First-principles data

ferroelectric orthorhombic zirconia, gold incorporated on the zirconium sublattice by HSE06 (remark: spin-orbit coupling matters here, and is left out; less sure for a partly filled d or f shell; the host's gap may be too narrow) => (-/2-) level relative to the valence band maximum 2.93 eV, (-/2-) level's depth below the conduction band minimum 2.60 eV, (2-/3-) level relative to the valence band maximum 3.29 eV, (2-/3-) level's depth below the conduction band minimum 2.24 eV
Me-amd adsorbed on Ru(0001), Me-amd: N,N'-dimethylacetamidinate by rev-vdW-DF2 => nearest surface Ru distance from adsorbate N 2.08 angstrom, longest carbon-nitrogen bond length in the adsorbate 1.47 angstrom, carbon–carbon bond length in the adsorbate 1.50 angstrom
polar orthorhombic (Pca21) ZrO<sub>2</sub> with Ga on 6.25% of the cation sites and compensating vacancies on 1.56% of the O sites, (001) layer biaxially strained by +2%, one Zr<sub>30</sub>Ga<sub>2</sub>O<sub>63</sub> quasirandom cell, no configurational averaging by LDA (remark: not checked against measurements) => computed energy band gap (counting any defect levels) 3.49 eV
wurtzite ZnO with Mg on 25% of the cation sites, with the dopants filling whole columns along c, stress-free, Zn36Mg12O48 cell, single domain by r2SCAN (remark: the same calculation in r2SCAN+rVV10 missed its lab check) => piezoelectric coefficient d<sub>33</sub> 12.9 pm/V, piezoelectric coefficient d<sub>31</sub> -6.1 pm/V, piezoelectric coefficient d<sub>15</sub> -11.3 pm/V, effective thin-film piezoelectric constant d33,f, clamped in plane, along c 6.54 pm/V
NbSi2 (P6422), (0001) surface by r²SCAN+rVV10//rev-vdW-DF2 (remark: not checked against measurements) => vacuum work function 4.15 eV; vs expt.: NbSi2 (P6222): work function 4.18 eV (298 K)
the gas-phase dissociation SnMe3(vinyl) → SnMe3 + C2H3 by CCSD(T)//ωB97X-D3(BJ) (remark: not checked against measurements) => D_0 3.37 eV
InGaZnO<sub>4</sub> (amorphous), O atom (neighbours Ga at 1.85 Å (which has 4 O), In at 2.05 Å (5 O), Zn at 2.09 Å (5 O); 2.68 Å from the defect) at an O vacancy (charge +2; the missing O was bonded to 1 In, 1 Ga and 1 Zn; nearest metals Ga at 2.3 Å, In at 2.5 Å, Zn at 2.7 Å, Ga at 2.7 Å and Ga at 3.2 Å) by r²SCAN with half a core hole (remark: such values missed their lab check; a learned potential made the glass) => O K-edge absorption onset shift relative to the same atom without the defect -0.58 eV, centre-of-gravity shift of the O K-edge absorption spectrum with respect to the same atom in the defect-free cell -0.03 eV
the gas-phase ion-pair formation e⁻ + InHEt → InH⁻ + C2H5⁺ + e⁻ by r²SCAN-D4//ωB97X-D3(BJ) (remark: not checked against measurements) => 0 K thermochemical threshold energy 8.71 eV